Simulation summary

Calculations on a neutral interstitial Cu atom (Cuᵢ) in trigonal Mo₃NbSSe₇ (P3m1) (36-atom supercell) with HSE yield an electronic density of states near the Fermi level (within about 0.4 eV) of 0.195 states/eV per atom.

With HSE, we obtain for V substituting for Ti (site 1 of 4) in Ti4ZnAl11 (P4mm) (12.5% V) an electronic density of states near the Fermi level (within about 0.4 eV) of 0.269 states/eV per atom.

Calculations on a neutral Hf antisite on the Ta site (HfTa) in tetragonal TaTiHf₂N (P4/mmm) (30-atom supercell) with r²SCAN yield an electronic density of states near the Fermi level (within about 0.4 eV) of 0.684 states/eV per atom.

With r²SCAN, we obtain for a substitutional O impurity at the F site (OF) in cubic ZrFeF₆ (Fm-3m) (16.7% O-doped) an electronic density of states near the Fermi level (within about 0.4 eV) of 0.000 states/eV per atom, a total spin moment per cell of 5 μB and a highest spin moment of any atom of 4.017 μB.

With mTASK, we obtain for a substitutional Ag impurity at the Ni site (AgNi) (site 3 of 5) in rhombohedral Ni₅Pt₃ (R3m) (20% Ag-doped) an electronic density of states near the Fermi level (within about 0.4 eV) of 0.765 states/eV per atom, a spin polarisation in the vicinity of the Fermi level of -60.46 %, a total spin moment per cell of 4.267 μB and a highest spin moment of any atom of 1.119 μB.

With r²SCAN, we obtain for a substitutional Co impurity at the Ni site (CoNi) (4-fold site) in tetragonal Ni₅AuTe₈ (I-4m2) (1 out of 10) an electronic density of states near the Fermi level (within about 0.4 eV) of 0.600 states/eV per atom.

With GGA-PBEsol, we obtain for HfZr3TiN5 (I4mm) an electronic density of states near the Fermi level (within about 0.4 eV) of 0.357 states/eV per atom, a Hill shear modulus of 170.5 GPa, a polycrystalline Young's modulus (Hill) of 423.3 GPa, an elastic modulus C11 of 490.8 GPa, an elastic modulus C12 of 218.0 GPa and an elastic modulus C13 of 113.7 GPa.

With GGA-PBEsol, we obtain for a substitutional Zn impurity at the Mg site (ZnMg) in tetragonal Ga₃Y₄Mg (P4/mmm) (1 out of 4) an electronic density of states near the Fermi level (within about 0.4 eV) of 0.549 states/eV per atom.

Calculations on orthorhombic Zn₅MnHf₆ (Immm) with HSE12 yield an electronic density of states near the Fermi level (within about 0.4 eV) of 0.293 states/eV per atom.

Calculations on a substitutional La impurity at the Y site (LaY) in tetragonal Ga₂Zn₂Y (I4/mmm) (20% La-doped) with r²SCAN (remark: doubtful: differences from other cells or methods may come from unequal k-meshes, smearings or other settings) yield an electronic density of states near the Fermi level (within about 0.4 eV) of 0.259 states/eV per atom.

With vdW-DF2, we obtain for monoclinic Sn₃Cu₁₀Li₂Y₆Ge₉ (P2) (long dopant–dopant distance) an electronic density of states near the Fermi level (within about 0.4 eV) of 0.333 states/eV per atom.

With HSE, we obtain for a neutral Zr antisite on the In site (ZrIn) in L21 InAu₂Zr (32-atom supercell) an electronic density of states near the Fermi level (within about 0.4 eV) of 0.322 states/eV per atom.

With GGA-PBEsol, we obtain for trigonal Fe₂RuCa₃O₉ (P-3m1) an electronic density of states near the Fermi level (within about 0.4 eV) of 0.415 states/eV per atom, a spin polarisation in the vicinity of the Fermi level of 21.47 %, a frequency of the highest optical mode at Γ in the computed cell of 721.1 1/cm and a highest spin moment of any atom of 2.681 μB.

With r²SCAN, we obtain for Zn substituting for Ge in Co6SiGe2 (P-62m) (1 in 6) an electronic density of states near the Fermi level (within about 0.4 eV) of 0.817 states/eV per atom, a spin polarisation in the vicinity of the Fermi level of -67.01 % and a highest spin moment of any atom of 1.508 μB.

Calculations on cubic ZnTi₃ (Pm-3m) with r²SCAN yield an electronic density of states near the Fermi level (within about 0.4 eV) of 1.125 states/eV per atom.

Calculations on a neutral Nb vacancy defect (VNb) (site 4 of 6) in orthorhombic Nb₈AsP₇ (Amm2) (32-atom supercell) with GGA-PBEsol yield an electronic density of states near the Fermi level (within about 0.4 eV) of 0.441 states/eV per atom.

With LDA, we obtain for a substitutional S impurity at the Se site (SSe) in orthorhombic Ti₃NSe (Cmcm) (1 out of 6) an electronic density of states near the Fermi level (within about 0.4 eV) of 0.634 states/eV per atom.

Calculations on a neutral In vacancy defect (VIn) in trigonal In₃Cu₂Y₃ (P31m) (24-atom supercell) with r²SCAN yield an electronic density of states near the Fermi level (within about 0.4 eV) of 0.626 states/eV per atom.

Calculations on a substitutional Cl impurity at the P site (ClP) in hexagonal ZrHfAsP (P-6m2) (1 out of 8) with r²SCAN yield an electronic density of states near the Fermi level (within about 0.4 eV) of 0.311 states/eV per atom.

With N12, we obtain for tetragonal Au₃La₂ (I4/mmm) an electronic density of states near the Fermi level (within about 0.4 eV) of 0.753 states/eV per atom.

With TM, we obtain for L21 AlCu₂Ti an electronic density of states near the Fermi level (within about 0.4 eV) of 0.430 states/eV per atom.

Calculations on a substitutional W impurity at the Ir site (WIr) in L10 IrNb (1 out of 16) with r²SCAN+SOC yield an electronic density of states near the Fermi level (within about 0.4 eV) of 0.733 states/eV per atom.

With r²SCAN, we obtain for a neutral Sr vacancy defect (VSr) (14-fold site) in hexagonal Ga₅InSr₅ (P-6m2) (33-atom supercell) an electronic density of states near the Fermi level (within about 0.4 eV) of 0.561 states/eV per atom.

Calculations on a substitutional Sb impurity at the Bi site (SbBi) (site 2 of 2) in rhombohedral BiSr₃O₆ (R-3) (1 out of 4) with HSE yield an electronic density of states near the Fermi level (within about 0.4 eV) of 0.712 states/eV per atom.

With rev-vdW-DF2, we obtain for 2H-NbS₂ an electronic density of states near the Fermi level (within about 0.4 eV) of 0.715 states/eV per atom.

With r²SCAN+rVV10, we obtain for a substitutional In impurity at the Si site (InSi) (4-fold site) in monoclinic NiZr₂Si₂ (C2/m) (1 out of 12) (remark: doubtful: the average over energy may be far from the value at the Fermi level itself, and can even change the other way) an electronic density of states near the Fermi level (within about 0.4 eV) of 0.509 states/eV per atom.

Calculations on a neutral Zr vacancy in HfZr4C4 (I4/m) (36-atom cell) with MS-PBEl yield an electronic density of states near the Fermi level (within about 0.4 eV) of 0.292 states/eV per atom.

With r²SCAN+D3(BJ), we obtain for a neutral Te vacancy defect (VTe) (site 3 of 6) in trigonal PtZrHfTe₆ (P3m1) (36-atom supercell) (remark: doubtful: the average over energy may be far from the value at the Fermi level itself, and can even change the other way) an electronic density of states near the Fermi level (within about 0.4 eV) of 0.320 states/eV per atom.

With r²SCAN, we obtain for Pt substituting for Co in Y2Co2Zn (Immm) (1 in 12) an electronic density of states near the Fermi level (within about 0.4 eV) of 0.718 states/eV per atom, a spin polarisation in the vicinity of the Fermi level of -22.38 %, a total spin moment per cell of 6.208 μB and a highest spin moment of any atom of 1.355 μB.

Calculations on a substitutional Au impurity at the Cu site (AuCu) (site 4 of 5) in orthorhombic Cu₈AgPt₃ (Pmmm) (1 out of 32) with optPBE-vdW yield an electronic density of states near the Fermi level (within about 0.4 eV) of 0.434 states/eV per atom.

Calculations on As substituting for Se (site 1 of 4) in VSe2 (P-6m2) (1 in 24) with r²SCAN+D3(BJ) yield an electronic density of states near the Fermi level (within about 0.4 eV) of 0.391 states/eV per atom, a spin polarisation in the vicinity of the Fermi level of 33.94 %, a total spin moment per cell of 13 μB and a highest spin moment of any atom of 1.285 μB.

With LDA, we obtain for a neutral Sn vacancy in AgSnF6 (P-1) (32-atom cell) an electronic density of states near the Fermi level (within about 0.4 eV) of 0.441 states/eV per atom.